SOGGA11 gives the point defect Vac_Sr^0 in Sr2CaPd3Sb4 [P-4m2] (30-atom host supercell) an electronic DOS in a window of about ±0.4 eV centered on the Fermi energy of 0.429 states/eV per atom.
optB86b-vdW gives Au substituting for Pt in Pt2Ni3Cu5 [P-6m2] (25% Au) an electronic DOS in a window of about ±0.4 eV centered on the Fermi energy of 0.967 states/eV per atom and a largest local magnetic moment (spin contribution) of 0.194 μ_B.
r2SCAN+SOC predicts that the point defect Ag_Zn in CaMgZn2Al2 [P-3m1] (on 1 of 12 sublattice sites) has an electronic DOS in a window of about ±0.4 eV centered on the Fermi energy of 0.352 states/eV per atom.
HSE06 predicts that the point defect Vac_Cu^0 (3-fold site) in Ca2LaCu4Si4 [Immm] (33-atom host supercell) has an electronic DOS in a window of about ±0.4 eV centered on the Fermi energy of 0.353 states/eV per atom.
r2SCAN+rVV10 gives the point defect Vac_Ag^0 (8-fold site) in FeAg3F7 [Cmmm] (33-atom host supercell) (remark: not the ground state) an electronic DOS in a window of about ±0.4 eV centered on the Fermi energy of 0.265 states/eV per atom, a spin polarization around the Fermi energy of 79.73 %, a net magnetic moment of the simulation cell (spin only) of 11 μ_B and a largest local magnetic moment (spin contribution) of 4.133 μ_B.
HSE06 predicts that the point defect Si_C (next to 1 Hf and 5 Ti) in Hf2Ti3C4 [C2/m] (on 1 of 12 sublattice sites) has an electronic DOS in a window of about ±0.4 eV centered on the Fermi energy of 0.221 states/eV per atom.
HISS predicts that the point defect P_As in Zr3Ti3SiAs2 [P31m] (on 1 of 6 sublattice sites) has an electronic DOS in a window of about ±0.4 eV centered on the Fermi energy of 0.312 states/eV per atom.
r2SCAN+rVV10 predicts that Ru substituting for V in α-Sr2VO4 [I4/mmm] (1 in 5) (remark: doubtful) has an electronic DOS in a window of about ±0.4 eV centered on the Fermi energy of 0.213 states/eV per atom, a spin polarization around the Fermi energy of 93.59 %, a net magnetic moment of the simulation cell (spin only) of 2 μ_B and a largest local magnetic moment (spin contribution) of 0.626 μ_B.